First-principles data

Calculations on the product complex (PC) for the ligand exchange RhCl(CO)₂(g) + BBr₃(g) → RhBr(CO)₂(g) + BBr₂Cl(g) (multiplicity: singlet) with ωB97M-V//ωB97X-D3(BJ) (remark: not checked against measurements) yield an enthalpy relative to the separated reactants at 298 K of -138.1 kJ mol⁻¹.
Calculations on the prereaction complex for gas-phase formation of MoH(SiHCl₂)(C₆H₆)(CO)₂ from Mo(C₆H₆)(CO)₂ and SiH₂Cl₂ by oxidative addition (OA) (multiplicity: singlet) with ωB97M-V//ωB97X-D3(BJ) (remark: not checked against measurements) yield an enthalpy relative to the separated reactants at 298 K of -73.4 kJ mol⁻¹.
With r2SCAN-D4//ωB97X-D3(BJ), we obtain for the entrance complex for the NbF₄ + GeH₃F abstraction channel of the gas-phase NbF₅ + GeH₃ reaction (spin doublet) (remark: not checked against measurements) an enthalpy relative to the separated reactants at 298 K of -19.0 kJ mol⁻¹.
Calculations on an intermediate in the homogeneous gas-phase conversion of PtF₆ and CH₃SH into Pt(CH₃S)F₅ and HF via protolysis (triplet, whose only reacting bonds are the old Pt-F and the new H-F) with ωB97M-V//ωB97X-D3(BJ) (remark: not checked against measurements; strong spin-orbit coupling is left out) yield an enthalpy relative to the separated reactants at 298 K of -297.3 kJ mol⁻¹.
Calculations on the product complex (PC) for the ligand exchange TiHF₃(g) + AlH₃(g) → TiH₂F₂(g) + AlH₂F(g) (multiplicity: singlet) with r2SCAN-D4//ωB97X-D3(BJ) (remark: not checked against measurements) yield an enthalpy relative to the separated reactants at 298 K of -91.3 kJ mol⁻¹.
Calculations on the product-side complex along the gas-phase abstraction path from MoI₄ + SiCl₃ to MoI₃ + SiCl₃I (quartet PES) with ωB97M-V//ωB97X-D3(BJ) (remark: not checked against measurements) yield an enthalpy relative to the separated reactants at 298 K of -135.5 kJ mol⁻¹.
With r2SCAN-D4//ωB97X-D3(BJ), we obtain for the product complex of the gas-phase ligand exchange SiF2(CH2CH3)2 + Zn(C2H5)2 → SiF(CH2CH3)3 + Zn(C2H5)F (singlet) (remark: not checked against measurements) an enthalpy relative to the separated reactants at 298 K of 0.2 kJ mol⁻¹.
With PW6B95-D3(BJ)//ωB97X-D3(BJ), we obtain for the pre-reaction complex of the gas-phase addition WOF₄ + HF → W(OH)F₅ (multiplicity: singlet) (remark: not checked against measurements) an enthalpy relative to the separated reactants at 298 K of -35.2 kJ mol⁻¹.
With r2SCAN-D4//ωB97X-D3(BJ), we obtain for the reactant complex of the gas-phase protolysis Cu(P(CH3)3)(acac) + CH3OH → Cu(P(CH3)3)(CH3O) + Hacac (singlet; Hacac: acetylacetone (enol), acac: acetylacetonate) (remark: not checked against measurements) an enthalpy relative to the separated reactants at 298 K of -43.8 kJ mol⁻¹.
With r2SCAN-D4//ωB97X-D3(BJ), we obtain for the reactant complex of the gas-phase ligand exchange WOF4 + SiH2I2 → WOF3I + SiH2FI (singlet) (remark: not checked against measurements) an enthalpy relative to the separated reactants at 298 K of -23.0 kJ mol⁻¹.
With r2SCAN-D4//ωB97X-D3(BJ), we obtain for the pre-reaction complex of the gas-phase protolysis Sn(NH₂)Cl₃ + NH₃ → Sn(NH₂)₂Cl₂ + HCl (multiplicity: singlet) (remark: not checked against measurements) an enthalpy relative to the separated reactants at 298 K of -59.7 kJ mol⁻¹.
Calculations on the reactant complex of the gas-phase protolysis Ni(tmeda)Cl2 + HN(CH3)2 → Ni(N(CH3)2)(tmeda)Cl + HCl (triplet; tmeda: tetramethylethylenediamine) with r2SCAN-D4//ωB97X-D3(BJ) (ωB97X-V for some structures) (remark: not checked against measurements) yield an enthalpy relative to the separated reactants at 298 K of -74.6 kJ mol⁻¹.
With PBE0-D3(BJ)//ωB97X-D3(BJ), we obtain for an intermediate of the gas-phase oxidative addition Ru(Me-amd)2(CO) + CH4 → RuH(Me-amd)2(CH3)(CO) (singlet, with both the old and the new bonds; Me-amd: N,N'-dimethylacetamidinate) (remark: not checked against measurements) an enthalpy relative to the separated reactants at 298 K of -5.2 kJ mol⁻¹.
Calculations on the reactant complex of the gas-phase protolysis Hf(N(CH3)2)3Cp + HCOOH → Hf(N(CH3)2)3(HCOO) + CpH (singlet) with r2SCAN-D4//ωB97X-D3(BJ) (remark: not checked against measurements) yield an enthalpy relative to the separated reactants at 298 K of -58.5 kJ mol⁻¹.
With ωB97M-V//ωB97X-D3(BJ), we obtain for the association complex formed by SiBr(CH₃)₃ and Al(CH₃)₃ in the gas phase before they exchange ligands to yield Si(CH₃)₄ and Al(CH₃)₂Br (multiplicity: singlet) (remark: not checked against measurements) an enthalpy relative to the separated reactants at 298 K of -35.7 kJ mol⁻¹.
With r2SCAN-D4//ωB97X-D3(BJ), we obtain for the pre-reactive complex in the gas-phase reaction of TaBr₅ with (CH₃)₂NNH₂ forming Ta(CH₃N(CH₃)NH)Br₄ and HBr (multiplicity: singlet) (remark: not checked against measurements) an enthalpy relative to the separated reactants at 298 K of -104.2 kJ mol⁻¹.
With PBE0-D3(BJ)//ωB97X-D3(BJ) (ωB97X-V for some structures), we obtain for the product complex of the gas-phase abstraction ReF6 + CH3 → ReF5 + CH3F (triplet) (remark: not checked against measurements; strong spin-orbit coupling is left out) an enthalpy relative to the separated reactants at 298 K of -148.5 kJ mol⁻¹.
Calculations on the product complex of the gas-phase abstraction MoO2(acac)2 + OH → MoO2(CH3C(O)CHC(CH2)O)(acac) + H2O (doublet; acac: acetylacetonate) with r2SCAN-D4//ωB97X-D3(BJ) (remark: not checked against measurements) yield an enthalpy relative to the separated reactants at 298 K of -144.2 kJ mol⁻¹.
With r2SCAN-D4//ωB97X-D3(BJ), we obtain for the reactant complex of the gas-phase insertion Nb(CH3)3Cl2 + SiF2 → Nb(SiClF2)(CH3)3Cl (singlet) (remark: not checked against measurements) an enthalpy relative to the separated reactants at 298 K of -21.7 kJ mol⁻¹.
With PBE0-D3(BJ)//ωB97X-D3(BJ), we obtain for an intermediate in the gas-phase ligand-exchange reaction Ta(CH₃)₂Br₃ + Al(CH₃)₃ → Ta(CH₃)₃Br₂ + Al(CH₃)₂Br (in the singlet state, with the new bonds and those yet to be cleaved) (remark: not checked against measurements) an enthalpy relative to the separated reactants at 298 K of -33.8 kJ mol⁻¹.
With ωB97M-V//ωB97X-D3(BJ), we obtain for the reactant complex of the gas-phase oxidative addition Rh(EtCp) + SiHCl3 → RhH(SiCl3)(EtCp) (spin multiplicity 3) (remark: not checked against measurements) an enthalpy relative to the separated reactants at 298 K of -62.5 kJ mol⁻¹.
With PW6B95-D3(BJ)//ωB97X-D3(BJ), we obtain for the reactant complex of the gas-phase abstraction Cu(P(CH3)3)(acac) + OH → Cu(P(CH2)(CH3)2)(acac) + H2O (doublet; acac: acetylacetonate) (remark: not checked against measurements) an enthalpy relative to the separated reactants at 298 K of -195.9 kJ mol⁻¹.
Calculations on the association complex formed by MoBr₄ and SiH(CH₃)₃ in the gas phase before they exchange ligands to yield MoHBr₃ and SiBr(CH₃)₃ (spin multiplicity 3) with PW6B95-D3(BJ)//ωB97X-D3(BJ) (remark: not checked against measurements) yield an enthalpy relative to the separated reactants at 298 K of -41.7 kJ mol⁻¹.
Calculations on the reactant complex of the gas-phase ligand exchange Rh(EtCp)(CO)2 + Al(CH3)3 → Rh(CH3)(CO)2 + Al(EtCp)(CH3)2 (multiplicity: singlet) with ωB97M-V//ωB97X-D3(BJ) (remark: not checked against measurements) yield an enthalpy relative to the separated reactants at 298 K of -59.3 kJ mol⁻¹.